Simulation summary

Compound; Symmetry; System; Method; Remark; Result
trigonal HfZrC2; P-3m1; neutral C vacancy (next to 6 Zr), supercell size: 36 atoms; r2SCAN-L; -; density of states within about 0.4 eV of the Fermi level 0.154 states/eV per atom
rhombohedral NaLiSn2Br6; R3; neutral Na antisite on the Sn site (site 1 of 2), supercell size: 30 atoms; PBEsol; -; "mean outward shift of the defect site's first shell of neighbours 0.003 Å; largest shift of a host atom 0.277 Å"
tetragonal Mg4YPt5; P4/mmm; -; PBEsol; -; volume 17 Å³/atom
rhombohedral Ca5Y3S8; R-3m; Pb on the Ca site (site 1 of 3), 1 in every 10 substituted; LDA; -; density of states within about 0.4 eV of the Fermi level 0.277 states/eV per atom
CdO; -; (101) slab, ~10 Å thick, outermost Cd replaced by Zn; r2SCAN; -; electron affinity 4.7 eV
Heusler MnCo2Si; -; As on the Si site, 1 in every 8 substituted; HSE06; -; "density of states within about 0.4 eV of the Fermi level 0.247 states/eV per atom; spin polarisation near the Fermi level 35.45 %; net spin moment of the cell 41.28 μB; largest spin moment on one atom 3.513 μB"
monoclinic Sc5SnTe5; C2/m; (010) surface plane, d_slab = 8.7 Å; BEEF-vdW; doubtful: it includes the strain energy of another functional's geometry; surface energy 0.4 J/m2
MoCuAl4; P4/mmm; (101) surface, 16.9 Å film; vdW-DF3-opt1; -; work function 4.5 eV